AlLiSiAs₂ (space group R3m) by r²SCAN => cell volume per atom 21 Å³/atom
FePd4 (space group I4/m), (310) surface by r²SCAN => work function φ 4.7 eV
HfTi3Ir4GeSb3 (space group R3m), spin-orbit: if heavy by the bands' velocities (r2SCAN, with PBEsol's spin-orbit correction) => bare plasma frequency from the r2SCAN functional, after any correction for spin-orbit effects 1.56 eV
Cu₂NaSiS₂F₃ (space group P2) by HSE => calculated min. direct gap 2.41 eV, D_calc 2.97 g/cc, energy above the lowest-energy combination of other phases 79 meV per atom
HfZrAlSi (hafnium zirconium aluminum silicide) (space group Amm2) by GGA-PBEsol => D_calc 7.48 g/cc, energy above the lowest-energy combination of other phases 58 meV per atom, DOS at EF 0.50 per eV per atom
Sn₄Cu₈Mg₈LiGe₄ (space group F-43m) by r2SCAN+rVV10 => cell volume per atom 18 Å³/atom
ScCuSn intermetallic (space group F-43m) by Meep, on r2SCAN => wire-grid extinction ratio (ER) at λ = 365 nm 32.1 dB, WGP transmittance at 365 nm 65 %
CoRuSi₂ (cobalt ruthenium silicide) (space group P2₁), gap: own, wavelength: 193, period: 100, width: 30, height: 150 by r2SCAN, with independent particles => thin-film refractive index (n) at λ = 193 nm 2.80, film extinction coefficient at 193 nm 2.35
CoRh2O4 (space group Fd-3m), (100) surface by r²SCAN (remark: on (100), O next to Co, H to O) => energy of dissociatively adsorbed H₂O with adjacent fragments, using the r²SCAN functional -1.42 eV
NbB₂ (niobium diboride) (space group I4₁/amd) by DFT-LDA => D_calc 7.10 g/cc, energy above the lowest-energy combination of other phases 16 meV per atom, DOS at EF 0.33 per eV per atom [measured: NbB2 (hexagonal, P6/mmm): density = 6.98 g/cm³]
Ge3SiS8 (space group P-4) by r2SCAN, of the electrons alone, at long wavelengths => optical anisotropy Δn 0.045, n 2.286
TiTeS (space group P3m1) by r2SCAN+rVV10 => D_calc 4.90 g/cc, energy above the lowest-energy combination of other phases 15 meV per atom, cohesive energy 4.69 eV atom⁻¹, DOS at EF 0.33 per eV per atom
ScOF (space group P21/m) by r²SCAN => net magnetic moment μ 0.0 μB per atom
K₂CuV₂O₇ (potassium copper vanadium oxide) (space group P-42₁m), (0 0 1) face by r2SCAN+rVV10 => E_vac − E_VBM 4.1 eV
AlBe₂PSe₂ (space group P6₃mc) by HSE => ΔEf -0.8 eV atom⁻¹
HfZnAl₂ intermetallic (space group P4/mmm), (1 1 1) face by r²SCAN => work function φ 4.5 eV
Ni2O3 (space group Fddd), double counting: following, bands: r2scan, kelvin: 600, wavelength: 633 by r2SCAN+DMFT at 600 K with no U on the anions => reflectance at a wavelength of 633 nm from dynamical mean-field theory 32 %, α(633 nm) from DMFT 27.1 per μm, E(α = 5 μm⁻¹) in DMFT (insulator) 0.6 eV, α_sol (200 nm film, DMFT) 97 %
Zr₃GeO (space group Cmcm) by linear response in r2SCAN => dimensionless e-ph coupling constant 0.35
ZrMgDy₁₄Se₆S₁₈ (space group C2) by r²SCAN (remark: 4f levels left out) => calculated energy band gap 0.6 eV
LiPd2 (space group R-3m) by r²SCAN => cell volume per atom 14 Å³/atom
NbAs₂ (niobium diarsenide) (space group C2/m) by r²SCAN => net magnetic moment μ 0.0 μB per atom
ZrMn₂Rb₆O₂F₁₀ (space group I4/mmm) by r2SCAN+U+rVV10 => compression modulus 58 GPa
SnGe₄Te₅ (space group R3m), temperature: 600, bands: hse06, carriers: electrons, doping: 19 by phonons at Γ and the response to a field (r2SCAN+rVV10) => AMSET input static dielectric constant ε0 108.9, ħω_po 18 meV
BaLi₂SiSe₄ (space group I-42m), (1 0 1) face by r2SCAN+rVV10 => surface energy γ 0.6 J/m^2